Q: What does rev-vdW-DF2//r2SCAN+rVV10 give for the reaction [C6H6N]* + MoCl5 → Cl* + [C6H6N]MoCl4 at a full inhibitor layer of aniline (bound by aniline + OH* → C6H6N* + H2O; 3.9 per nm²), less one molecule per cell, on amorphous Ta2O5 with 4.7 OH per nm² (1.27 nm² cell) (remark: not checked against measurements; in the adsorbed product the ligand only bridges to the surface; one patch of a glass that a learned potential made; the slab has a lower form)?
A: The reaction energy with the products still adsorbed, referenced to the separated reactants is -0.29 eV.

Task: estimate the a collision-limit estimate on ωB97M(2)//PBE0-D3(BJ) result for the gas-phase reaction AlMe2Et → AlMeEt + Me (remark: not checked against measurements).
Answer: log10 of the upper limit to the high-pressure-limit rate constant (s⁻¹) at 200 °C -21.4, log10 of the upper limit to the high-pressure-limit rate constant (s⁻¹) at 300 °C -14.6 and log10 of the upper limit to the high-pressure-limit rate constant (s⁻¹) at 400 °C -9.9

Task: estimate the transition-state theory on ωB97M-V//r2SCAN+rVV10 with a CCSD(T) cluster correction result for the reaction Si3H8(g) + H* → Si2H5* + SiH4(g) (exchange with a surface group; the molecule's Si atom gives one of its own H atoms to the leaving group, and takes the surface's) at a surface Si atom on H-covered Si(001)-2×1 (2.36 nm² cell) (remark: not checked against measurements).
Answer: log rate (base 10, s⁻¹ per free site) with the gas at 1 Torr as the initial state, at 400 °C -8.2, log rate (base 10, s⁻¹ per free site) with the gas at 1 Torr as the initial state, at 600 °C -6.0, log rate (base 10, s⁻¹ per free site) with the gas at 1 Torr as the initial state, at 800 °C -4.5, log rate (base 10, s⁻¹ per free site) with the gas at 1 Torr as the initial state, at 1000 °C -3.5, log₁₀ of the first-order rate constant for reaction from the adsorbed state, in s⁻¹, at 400 °C -0.3 and log₁₀ of the first-order rate constant for reaction from the adsorbed state, in s⁻¹, at 600 °C 2.7

Task: estimate the ωB97X-D3(BJ) result for gaseous N2O (name: nitrous oxide).
Answer: E_ZPE 0.312 eV

Q: What does DD-PBE0 on r2SCAN geometries give for an extra Mo atom in amorphous Al2O3 (charge 0, mean over cells' lowest sites) (remark: not checked against measurements; a learned potential made the glass)?
A: The solution energy relative to an isolated Mo atom is -0.56 eV.

Task: estimate the r2SCAN+rVV10 result for one Xe atom in organosilicate glass (SiCOH) with CH3/Si = 1 (Si₂₂C₂₂O₃₃H₆₆ model) (remark: not checked against measurements; the glass is a bond-switching model; in some cells what the saddle joins is unconfirmed, or the barrier is only a lower bound for its path, or one of the path's saddles is unconfirmed, so the barrier may be too low, or a lower path may be missing, or the top is approximate, as no saddle converged).
Answer: activation energy for permeation, from the gas phase to the top of the easiest path through the glass (median of 5 cells) 0.44 eV, zero-point-corrected permeation barrier (maximum along the most favorable pathway through the glass, referenced to the isolated gas-phase species, median of 5 simulation cells) 0.45 eV, median diffusion barrier over 5 cells (highest point on the lowest-barrier path through the glass, relative to the lowest-energy site) 0.60 eV and migration energy Em including zero-point energy (highest point of the easiest path across the glass, relative to the most stable site, 5-cell median) 0.60 eV

Task: estimate the RPBE//rev-vdW-DF2 result for the surface reaction RhCl(PF₃)_ads → RhCl_ads + PF₃_ads on Rh(111) with an O precoverage of 6.0 × 10¹⁴ atoms/cm² (slab area 1.01 × 10⁻¹⁴ cm² per cell) (remark: the barrier may be too high, as the path starts above the reactants' lowest state; the layer rearranges into a higher form than its reference, and a lower one may exist; the barrier may be too low, as DFT didn't follow the whole path).
Answer: reaction barrier measured from the adsorbed reactant 1.23 eV, Ea,rev (from separately adsorbed products) 1.48 eV and difference in gas-referenced transition-state energy between the covered and clean surfaces (covered − clean) 1.53 eV

Task: estimate the optB88-vdW//rev-vdW-DF2 result for SiH3N(CH3)2 adsorbed on Si-terminated MnP-type RhSi(011) (axes b < a < c) (remark: the same calculation in rev-vdW-DF2 missed its lab check; some starts fell apart, so it may be short-lived).
Answer: surface binding energy of the adsorbate, Eb (negative if bound) -1.70 eV and formation energy (gas-phase reference states: CH₄, NH₃, SiH₄, H₂) -0.12 eV

Task: estimate the ωB97M-V//ωB97X-D3(BJ) result for the gas-phase dissociation MgH(OiPr)⁺ → MgH⁺ + OiPr (remark: not checked against measurements).
Answer: dissociation energy at 0 K 2.27 eV

Q: What does HSE06 (relaxed in HSE06) give for V_O containing one H in amorphous In_1Ga_1Zn_2O_x (remark: a learned potential made the glass; not checked against measurements)?
A: The site-to-site standard deviation of the H incorporation energy into the vacancy from H₂ gas, per H, q = 0 (empty) and q = +1 (filled), EF at the CBM is 0.35 eV and the site-to-site standard deviation of the H incorporation energy into the vacancy from H₂ gas, per H, q = +2 (empty) and q = +1 (filled), EF at the CBM is 0.48 eV.

Q: What does harmonic transition-state theory on RPBE//rev-vdW-DF2 give for the reaction Al(C2H5)3* → Al(C2H5)2* + C2H5* on Al-terminated θ-CuAl2(001) precovered with 2.2 acac per nm² (1.83 nm² cell, acac: acetylacetonate) (remark: the surface itself rearranges; the layer rearranges into a higher form than its reference, and a lower one may exist; the layer has a lower arrangement that the search missed; only an estimate, as no saddle converged; may be too fast, as any rise to the separated fragments isn't counted; the reactant is unbound in this method, so this means little)?
A: The log10 of the rate constant of the forward reaction in s⁻¹ at 200 °C is 0.2, the log10 of the rate constant of the forward reaction in s⁻¹ at 300 °C is 2.1 and the log10 of the rate constant of the forward reaction in s⁻¹ at 400 °C is 3.5.

Task: estimate the a collision-limit estimate on CCSD(T)//PBE0-D3(BJ) with Lindemann falloff result for the gas-phase reaction CH3CH(CH3)NCCHNC(CH3)CH3 → CH3C(CH3)NCHCN + CH3CHCH3 (remark: not checked against measurements).
Answer: lg(k_upper / s⁻¹) at 300 °C, 100 Pa of N₂ 3.5

Task: estimate the ωB97X-D3(BJ) result for the complex of GaHF₂ with AlH₂F formed when GaF₃ and AlH₃ exchange ligands in the gas phase (in the singlet electronic state).
Answer: r(Al–F) for the bond made in the reaction 1.65 Å and Mayer bond order (MBO) of the Al–F bond created during the reaction 1.10

Q: What does transition-state theory on rev-vdW-DF2//r2SCAN+rVV10 give for Hf(NO3)4 adsorbed on a full inhibitor layer of acetylacetone (enol) (bound by Hacac → C5H7O2* + ½ H2; 2.5 per nm²) on bare Ru(0001) (1.57 nm² cell) (remark: not checked against measurements; it binds more strongly between the inhibitors; the adsorbed precursor is ionized, so this holds only at about one per cell; with estimated vibrations)?
A: The Arrhenius activation energy of molecular desorption at 250 °C is 0.78 eV, the log10 k_des (k_des in s⁻¹) for desorption of the intact molecule at 150 °C is 8.3, the log10 k_des (k_des in s⁻¹) for desorption of the intact molecule at 250 °C is 10.1 and the log10 k_des (k_des in s⁻¹) for desorption of the intact molecule at 350 °C is 11.3.

Task: estimate the HSE06 hybrid DFT result for Zr on Hf's site next to interstitial H in monoclinic HfO2 in P21/c (net spin 1 μB at charge 0 and 0 μB at charge -1, in a metastable form at charge 0) (remark: one charge is never the lowest (negative U); the host also self-traps holes; such barriers missed their lab check, and real ones can be far lower).
Answer: classical hole trapping barrier from configuration-coordinate potential energy curves, defect charge -1 before capture 0.28 eV and Marcus-theory energy barrier to hole capture, initial charge -1 0.08 eV

Task: estimate the ωB97X-D3(BJ) result for gaseous SiMe(OMe)3⁺ (doublet, cation of: trimethoxy(methyl)silane).
Answer: maximum O–Si–O valence angle 110 deg

Task: estimate the GGA-PBEsol result for a single Ru adatom on Cu(111) with Al in a quarter of its top layer (remark: not checked against measurements; functionals disagree on its spin; the added element's arrangement is assumed).
Answer: minimum activation energy for surface diffusion by hopping 0.150 eV

Task: estimate the RPBE ΔSCF on r2SCAN+rVV10 geometries result for a C atom (in C2H5Ga; bonded to 2 H, C and Ga) of reacted GaEt3 (split into C2H5Ga (on Ir and O), C2H5 (on O) and C2H5 (on Ir)) on p(2×2)-O/Ir(111) (0.25 ML, fcc hollow) (adsorbed at an areal density of 0.98/nm²) (remark: not checked against measurements; other products may be lower).
Answer: core-level C 1s binding-energy shift (relative to C bonded to 2 H, C and Ga in gaseous GaEt3, after adding the adsorbate-free surface's work function) -0.39 eV

Task: estimate the ωB97M-V//ωB97X-D3(BJ) result for the gas-phase ligand exchange MoO2I2 + Si2H6 → MoH(O)2I + SiH3SiH2I (remark: not checked against measurements).
Answer: ΔrH(298 K) 44.9 kJ/mol, Gibbs free energy of reaction at 100 °C and 1 bar 35.2 kJ/mol, Gibbs free energy of reaction at 200 °C and 1 bar 32.5 kJ/mol, Gibbs free energy of reaction at 300 °C and 1 bar 29.8 kJ/mol and Gibbs free energy of reaction at 400 °C and 1 bar 27.1 kJ/mol

Q: What does r2SCAN-D4//ωB97X-D3(BJ) give for the gas-phase ion-pair formation e⁻ + SiFClI → SiFCl⁺ + I⁻ + e⁻ (remark: not checked against measurements)?
A: The thermochemical onset at 0 K is 8.44 eV.

Q: What does harmonic transition-state theory on RPBE//rev-vdW-DF2 give for the reaction HCl* → Cl* + H* on Ni/Si-terminated NiSi(111) precovered with 3.5 Cl per nm² (slab area 1.16 × 10⁻¹⁴ cm² per cell) (remark: the reactant is unbound in this method, so this means little)?
A: The log10 of the rate constant of the forward reaction in s⁻¹ at 200 °C is 7.5, the log10 of the rate constant of the forward reaction in s⁻¹ at 300 °C is 8.2 and the log10 of the rate constant of the forward reaction in s⁻¹ at 400 °C is 8.8.

Q: What does vdW-DF2 give for MgCp2 adsorbed on bare RuAl(110) (coverage 1.00 per nm², reacted: split into MgC5H5 (on Al and Ru) and C5H5 (on Ru), 5 Mg-C bonds opened) (remark: the same calculation in r2SCAN+rVV10 missed its lab check; other products may be lower)?
A: The reaction energy for chemisorption from the gas, with reaction at the surface (negative = exothermic) is -1.34 eV.

Task: estimate the CCSD(T)//ωB97X-D3(BJ) result for the gas-phase ion-pair formation e⁻ + Me2SO2 → CH3SO2CH2⁺ (rearranged) + H⁻ + e⁻ (parent molecule: dimethyl sulfone) (remark: not checked against measurements).
Answer: thermochemical onset at 0 K 11.24 eV

Q: What does HSE06 ΔSCF give for the mean line of the regular Ga atoms inside the GaN in a stack of GaN(0001)–Al₂O₃ interface structure (remark: one small model of the interface; the glass has partly ordered)?
A: The Ga 2p core-electron binding energy shift (ΔCEBE) from gas-phase GaCl₃ (vacuum-level reference) to the solid (GaN VBM reference) is -11.11 eV.